| crystal | symmetry | case | functional | remark | result | expt. |
|---|---|---|---|---|---|---|
| hexagonal nickel nitride | - | (11-20) surface plane, 6.8 Å thick layer | r²SCAN+rVV10 | - | WF 4.66 eV | - |
| ZnBeGe2As4 | I-42m | (100) surface plane, 11.1 Å thick layer | HSE06 hybrid DFT | doubtful: it includes the strain energy of another functional's geometry | γ_surf 1.02 J m⁻² | - |
| GaAuTi4C2 | P-6m2 | - | DFT (PBEsol) | without LO-TO splitting | highest-frequency Γ mode without LO–TO splitting 648 cm-1 | - |
| Fr4OCl2 | - | (100) film, about 14 Å thick (on the ordered crystal's own axes), with Cs for the outermost Fr | HSE06 hybrid DFT | - | valence band maximum below the vacuum level 2.75 eV | - |
| V4TiTa3Si4 | I4mm | - | PET-MAD-S 1.6 (machine-learned potential) | - | volume 14.4 Å^3/atom | - |
| VHfTaC3 | P3m1 | neutral Hf vacancy (site 1 of 2), 48-atom cell | DFT (PBEsol) | - | density of states N(E) averaged over approximately EF ± 0.4 eV 0.300 states/eV per atom | - |
| IrSbTe | P2_13 | (001) surface plane, 12.8 Å thick layer | HSE06 hybrid DFT | - | computed minimum direct energy gap 0.827 eV | - |
| Al6Rh5Ru | Immm | - | DFT (PBEsol) | without LO-TO splitting | highest-frequency Γ mode without LO–TO splitting 370 cm-1 | - |
| Al3Co | P-3m1 | (10-10) surface plane, 14.6 Å thick layer | HSE06 hybrid DFT | doubtful: it includes the strain energy of another functional's geometry | γ_surf 0.74 J m⁻² | - |
| C11b molybdenum digermanide | - | Ag on the Ge site (AgGe), sublattice concentration 1/18 | OFR2 | - | density of states N(E) averaged over approximately EF ± 0.4 eV 0.378 states/eV per atom | - |
| CoY3Te | P2_1/m | (110) surface plane, 10.4 Å thick layer | DFT-LDA | doubtful: it includes the strain energy of another functional's geometry | γ_surf 1.33 J m⁻² | - |
| Zr2NbMoS8 | Imm2 | neutral S vacancy (site 4 of 4), 24-atom cell, from the pure elements | PET-MAD-S 1.6 (machine-learned potential) | doubtful: it includes the strain energy of another functional's geometry | formation energy E_f 2.83 eV | - |
| BaLaTe2 | R-3m | - | rMS-RPBEl | doubtful: it includes the strain energy of another functional's geometry | formation enthalpy -1.72 eV/atom | - |
| L12 CuAu3 | - | Mo on the Au site (MoAu), sublattice concentration 1/24 | r²SCAN+D3(BJ)-ATM | - | energy of substitution 1.45 eV | - |
| GeSi4C4Sn | I-4 | Ga substituting for Ge, 1 in 4 | mTASK | - | total spin moment ms of the cell 1 μ_B; maximum site-projected spin moment 0.175 μ_B | - |
| Mo6KS8 | R-3 | P on the S site (PS) (3-fold site), sublattice concentration 1/16 | DFT (PBEsol) | - | density of states N(E) averaged over approximately EF ± 0.4 eV 0.591 states/eV per atom | - |
| HfTa4Si3 | I4/mcm | (101) surface, 11.3 Å film | PET-OMat-S (machine-learned potential) | - | γ_surf 1.92 J m⁻² | - |
| GaIrSc | P-62m | (10-10) surface plane, 18.2 Å thick layer | r2SCAN meta-GGA | - | WF 3.49 eV | - |
| Sn2Ge2Si3 | P1 | - | HSE06 hybrid DFT | - | computed widest band gap in the vicinity of the Fermi level 0.619 eV; computed HOMO-LUMO energy gap ΔEHL 0.619 eV | - |
| GeO2 | Pnma | Ga substituting for Ge, 1 in 8 | DD-r²SCANH | doubtful: the run may have ended in a false, metastable or unconverged electronic or spin state | computed widest band gap in the vicinity of the Fermi level 3.707 eV; computed HOMO-LUMO energy gap ΔEHL 0.000 eV; maximum site-projected spin moment 0.556 μ_B | undoped GeO2 (rutile, P42/mnm): band gap 4.6 eV |
| Mg6RhAg | I4/mmm | neutral Rh vacancy, 72-atom cell, from the pure elements | HSE06 hybrid DFT | doubtful: it includes the strain energy of another functional's geometry | formation energy E_f 1.79 eV | - |
| ZnSb2Te | R3m | neutral interstitial H atom (H_i), 28-atom simulation cell | r²SCAN+D3(BJ) | - | displacement d_max of the most displaced host atom 0.547 angstrom | - |
| magnesium orthosilicate | Cmc2_1 | Ir on the Mg site (IrMg) (4-fold site), sublattice concentration 1/12 | N12 | - | computed HOMO-LUMO energy gap ΔEHL 0.841 eV | - |
| MnRh3Pt | P21/m | - | BEEF-vdW | not the ground state | density of states N(E) averaged over approximately EF ± 0.2 eV 1.189 states/eV per atom; spin polarization near the Fermi level 26.46 %; maximum site-projected spin moment 3.086 μ_B | - |